## TiWAl6 (C2/m, monoclinic), neutral antisite W on the Al sublattice (next to 8 Al, 1 Ti and 3 W), 24-atom cell, from the pure elements
AM05 results
remark: doubtful: it includes the strain energy of another functional's geometry
formation energy: 2.16 eV